{"formula": "rhombohedral BaTiO3", "case": "As in an interstitial position (As_i), chemical potentials referenced to the elemental phases", "xc": "HSE06", "remark": "a lower state may be missing; an unsure finite-size correction; not checked against measurements", "formation energy with Fermi level at valence band top (charge +5) [eV]": -5.07}
{"formula": "ferroelectric LiNbO3", "sg": "R3c", "case": "H on O's site, in the growth that favours it most, with chemical potentials relative to the elements of -0.71 eV for H and -3.56 eV for O", "xc": "r²SCAN with HSE06 band edges + a polaron self-interaction correction", "remark": "not checked against measurements", "formation energy with Fermi level at valence band top (charge 0) [eV]": 1.85}
{"formula": "zinc-blende CdS", "case": "Sb at the Cd position (Sb_Cd), at the chemical-potential limit giving the lowest formation energy, Δμ(Sb) = 0 eV, Δμ(Cd) = -1.11 eV (elemental references)", "xc": "r²SCAN with HSE06 band edges", "remark": "not checked against measurements", "formation energy with Fermi level at valence band top (charge +2) [eV]": -0.78, "formation energy with Fermi level at valence band top (charge +1) [eV]": -0.32, "formation energy with Fermi level in mid gap [eV]": 0.74}
{"formula": "ferroelectric orthorhombic HfO2", "case": "Si in an interstitial position (Si_i), chemical potentials referenced to the elemental phases", "xc": "HSE06", "remark": "a lower state may be missing; the guest may have taken a host atom's site; not checked against measurements", "formation energy with Fermi level at valence band top (charge -4) [eV]": 27.12}
{"formula": "GaAl7N8", "sg": "Cm, no. 8", "case": "Mo in an interstitial position (Mo_i), ordered alloy, elemental reference states for all atomic chemical potentials", "xc": "HSE06", "remark": "a lower state may be missing; a hybrid suits this metal reservoir poorly; not checked against measurements", "formation energy with Fermi level at valence band top (charge -2) [eV]": 19.72}
{"formula": "4H-SiC", "case": "Li at the C position (Li_C), Wyckoff 2a site with 4 Si neighbours, mean distance 1.89 Å, under the most favourable growth conditions, Δμ_Li = -0.42 eV and Δμ_C = -0.59 eV relative to the elemental phases", "xc": "r²SCAN with HSE06 band edges", "remark": "an unsure finite-size correction; not checked against measurements", "formation energy with Fermi level at valence band top (charge +3) [eV]": 1.33}
{"formula": "monoclinic As2Se3", "case": "Ga at the As position (Ga_As), Wyckoff site 4e with 3 Se neighbors at an average distance of 2.42 Å, under the growth conditions most favorable to the defect, Δμ_Ga = -1.39 eV and Δμ_As = 0 eV relative to the elemental phases", "xc": "r²SCAN+rVV10 with HSE06 band edges", "remark": "a lower state may be missing; not checked against measurements", "formation energy with Fermi level at valence band top (charge -1) [eV]": 2.91, "formation energy with Fermi level at valence band top (charge -2) [eV]": 4.56}
{"formula": "wurtzite ZnO", "sg": "P63mc", "case": "vanadium (V, which isn't a vacancy) on Zn's site, in the growth that favours it most, with chemical potentials relative to the elements of -1.91 eV for V and 0 eV for Zn", "xc": "r²SCAN with HSE06 band edges", "remark": "not checked against measurements", "formation energy with Fermi level at valence band top (charge +2) [eV]": -3.53, "formation energy with Fermi level at valence band top (charge +1) [eV]": -1.92, "formation energy with Fermi level in mid gap [eV]": -0.98}
{"formula": "α-GeTe", "case": "Al in an interstitial position (Al_i), growth conditions chosen to minimise the dopant's formation energy, Al chemical potential -1.22 eV referenced to the element", "xc": "r²SCAN+rVV10 with HSE06 band edges", "remark": "a lower state may be missing; the defect may not keep this charge in a larger cell; not checked against measurements", "formation energy with Fermi level at valence band top (charge -2) [eV]": 3.78}
{"formula": "ZrO2", "sg": "P42/nmc", "case": "Sr on Zr's site, in the growth that favours it most, with chemical potentials relative to the elements of -5.68 eV for Sr and -8.96 eV for Zr", "xc": "r²SCAN with HSE06 band edges", "remark": "not checked against measurements", "formation energy with Fermi level at valence band top (charge 0) [eV]": 3.62, "formation energy with Fermi level at valence band top (charge -2) [eV]": 6.54, "formation energy with Fermi level in mid gap [eV]": 0.83}
{"formula": "orthorhombic GeSe", "case": "N in an interstitial position (N_i), growth conditions chosen to minimise the dopant's formation energy, N chemical potential -1.03 eV referenced to the element", "xc": "r²SCAN+rVV10 with HSE06 band edges", "remark": "a lower state may be missing; not checked against measurements", "formation energy with Fermi level at valence band top (charge +1) [eV]": 3.31, "formation energy with Fermi level at valence band top (charge -1) [eV]": 3.62, "formation energy with Fermi level at valence band top (charge -2) [eV]": 4.88, "formation energy with Fermi level at valence band top (charge -3) [eV]": 5.95, "formation energy with Fermi level in mid gap [eV]": 2.94}
{"formula": "rutile GeO2", "sg": "P42/mnm", "case": "Ce on Ge's site, in the growth that favours it most, with chemical potentials relative to the elements of -8.97 eV for Ce and -3.25 eV for Ge", "xc": "r²SCAN with HSE06 band edges", "remark": "not checked against measurements", "formation energy with Fermi level at valence band top (charge 0) [eV]": 3.63, "formation energy with Fermi level at valence band top (charge -1) [eV]": 7.91, "formation energy with Fermi level in mid gap [eV]": 3.63}
{"formula": "α-Si3N4", "sg": "P31c, no. 159", "case": "Y at the Si position (Y_Si), Wyckoff position 6c, coordinated by 4 N at an average distance of 1.74 Å, most favourable growth conditions, Δμ_Y = -3.22 eV and Δμ_Si = -1.6 eV relative to the elemental phases", "xc": "r²SCAN with HSE06 band edges", "remark": "not converged with the cell's size; an unsure finite-size correction; not checked against measurements", "formation energy with Fermi level at valence band top (charge +3) [eV]": 3.72}
{"formula": "Mg3CdTe4", "sg": "P-43m, no. 215", "case": "Mn at the Cd position (Mn_Cd), ordered alloy, at the chemical-potential limit that minimizes the defect formation energy, μ_Mn = -0.23 eV and μ_Cd = 0 eV referenced to the elements", "xc": "r²SCAN+rVV10 with HSE06 band edges", "remark": "not checked against measurements", "formation energy with Fermi level at valence band top (charge 0) [eV]": 0.11, "formation energy with Fermi level in mid gap [eV]": 0.11}
{"formula": "sapphire (Al2O3)", "case": "Sn at the Al position (Sn_Al), at the chemical-potential limit giving the lowest formation energy, Δμ(Sn) = 0 eV, Δμ(Al) = -4.06 eV (elemental references)", "xc": "r²SCAN with HSE06 band edges", "remark": "not checked against measurements", "formation energy with Fermi level at valence band top (charge +1) [eV]": -2.22, "formation energy with Fermi level at valence band top (charge 0) [eV]": 3.74, "formation energy with Fermi level at valence band top (charge -1) [eV]": 9.59, "formation energy with Fermi level in mid gap [eV]": 1.83}
{"formula": "tetragonal PbTiO3", "case": "Mo in an interstitial position (Mo_i), growth conditions chosen to minimise the dopant's formation energy, Mo chemical potential -1.07 eV referenced to the element", "xc": "r²SCAN with HSE06 band edges", "remark": "a lower state may be missing; an unsure finite-size correction; not checked against measurements", "formation energy with Fermi level at valence band top (charge +6) [eV]": -4.54, "formation energy with Fermi level at valence band top (charge +5) [eV]": -3.77, "formation energy with Fermi level at valence band top (charge +4) [eV]": -2.69, "formation energy with Fermi level in mid gap [eV]": 3.42}